Calculations on Ge1 Ni3 Pt3 Si2 (space group P-62m, No. 189) (treated as non-magnetic) with DFT (r2SCAN) yield a density of 12.73 g/cm³, a cohesive energy of 5.42 eV/atom and a states at Fermi level of 0.22 per eV per atom. With DFT (r2SCAN), we obtain for ZrAuAl (space group P63/mmc) a density of 9.47 g/cm³, a cohesive energy of 4.89 eV/atom and a states at Fermi level of 0.55 per eV per atom. When LiAlSi3O8 (Li-felspar (tetragonal)) is measured, the density is 2.405 g/cm³ (composition close to LiAlSi3O8, made from albite and LiCl). With DFT (r2SCAN), we obtain for LiAlSi3O8 (space group C2) a density of 2.33 g/cm³ and a cohesive energy of 6.19 eV/atom. Calculations on SrGeTe3 (space group R-3) with r²SCAN+rVV10 yield a density of 5.17 g/cm³, an energy above competing phases of 173 meV/atom, a cohesive energy of 3.36 eV/atom and a states at Fermi level of 0.69 per eV per atom. With DFT (r2SCAN), we obtain for Fe3 O8 Sr2 (space group P-1, No. 2) a density of 4.86 g/cm³, an energy above competing phases of 36 meV/atom and a cohesive energy of 5.16 eV/atom. Calculations on Ba1 Na1 O6 Re1 Ta1 (space group F-43m, No. 216) with DFT (r2SCAN) yield a density of 8.11 g/cm³, a cohesive energy of 6.15 eV/atom and a states at Fermi level of 0.063 per eV per atom. Calculations on Cu1 F6 Fe1 (space group P4_2/n, No. 86) with r²SCAN+U yield a density of 3.91 g/cm³ and an energy above competing phases of 1 meV/atom. With DFT (r2SCAN), we obtain for K2LiYF6 (space group Fm-3m) a density of 3.25 g/cm³, an energy above competing phases of 56 meV/atom and a cohesive energy of 4.86 eV/atom.